DFT results

| Compound | Space group | Case | Theory | Remark | Highest phonon wavenumber at q = 0 (without LO–TO splitting) [cm⁻¹] |
|---|---|---|---|---|---|
| Mg2TeO5 | Cmcm | - | GGA-PBEsol | without LO-TO splitting | 818 |
| NiPtAs2 | P-3m1 | - | r²SCAN | without LO-TO splitting | 247 |
| CsNa2Sb | R-3m | - | PET-MAD-S 1.6 (machine-learned potential) | without LO-TO splitting | 174 |
| Ta$_{2}$NbGa$_{2}$ | P4/mbm | lattice fixed to that of Ta$_{2}$NbSi$_{2}$ | GGA-PBEsol | without LO-TO splitting | 333 |
| IrCu3 | Pm-3m | - | DFT-LDA | without LO-TO splitting | 260 |
| LuAlNb$_{2}$O$_{8}$ | Cm | lattice fixed to that of LuGaNb$_{2}$O$_{8}$ | r²SCAN | without LO-TO splitting | 892 |
| NaLuRuH$_{6}$ | F$\bar{4}$3m | - | GGA-PBEsol | without LO-TO splitting | 1869 |
| TiNbCoSi$_{2}$ | I$\bar{4}$m2 | at p = 7.5 GPa | SevenNet-0 (machine-learned potential) | without LO-TO splitting | 610 |
| Zr$_{2}$HfN | P6$_{3}$/mmc | - | PET-OMAD-S (machine-learned potential) | without LO-TO splitting | 499 |
| Sr2ScRuO6 | Fm-3m | on the lattice of Ba2ScRuO6 | MACE-MPA-0 (machine-learned potential) | without LO-TO splitting | 716 |
| SiC$_{2}$N$_{4}$ | Pn$\bar{3}$m | at p = 3 GPa | r²SCAN | without LO-TO splitting | 2515 |
| Mg$_{4}$SiGeO$_{8}$ | F$\bar{4}$3m | - | GGA-PBEsol | without LO-TO splitting | 779 |
| Sn2HfS3Se3 | P3m1 | - | PET-OMat-S+D3(BJ) (machine-learned potential) | without LO-TO splitting | 328 |
| Y2AsN | P4/mmm | at 2.5 GPa | GGA-PBEsol | without LO-TO splitting | 304 |
| Ba$_{2}$YZrO$_{6}$ | C2/m | +1.2% (001) biaxial strain | MACE-MPA-0 (machine-learned potential) | without LO-TO splitting | 655 |
| CuAg | P$\bar{6}$m2 | lattice fixed to that of PdAg | GGA-PBEsol | without LO-TO splitting | 153 |
| CaNi$_{2}$PdZn$_{2}$ | P$\bar{3}$m1 | - | r²SCAN | without LO-TO splitting | 246 |
| SrPdCl$_{6}$ | R$\bar{3}$ | - | PET-MAD-S 1.6+D3(BJ) (machine-learned potential) | without LO-TO splitting | 337 |
| HfS | I4$_{1}$md | -2% (001) biaxial strain | GGA-PBEsol | without LO-TO splitting | 366 |
| PdAuAgSn | I-4m2 | - | PET-OMat-S (machine-learned potential) | doubtful: it relaxed to a cell whose proportions differ from the given one's by over 8%; without LO-TO splitting | 127 |
| ordered In$_{0.75}$Ga$_{0.25}$P | Pmm2 | - | GGA-PBEsol | without LO-TO splitting | 350 |
| La$_{2}$SbSe | R$\bar{3}$m | - | GGA-PBEsol | without LO-TO splitting | 162 |
| Ti$_{2}$WIn | P4/mmm | - | HSE | without LO-TO splitting | 305 |
| GeS2 | I-42d | +3% biaxial strain in the (001) plane, other dimensions held | DFT-LDA | doubtful: it relaxed to a cell whose proportions differ from the given one's by over 8%; without LO-TO splitting | 394 |